Simulation summary

| formula | symmetry | case | method | near-Fermi-level density of states (DOS, window half-width ≈ 0.4 eV) [states/eV per atom] |
|---|---|---|---|---|
| Nb2InC MAX phase | P63/mmc | B substituting for C, 1 in 8 | LAK | 0.411 |
| Ta3NbC3 | R3m | - | MS2 | 0.308 |
| Ag3In2Sn | P4/mmm | mercury incorporated on the indium sublattice (Hg(In)), 1/8 substitution | DFT (PBEsol) | 0.339 |
| Cd3SSe2 | P-3m1 | In substituting for Cd (next to 6 Se), 1 in 12 | DFT (PBEsol) | 0.090 |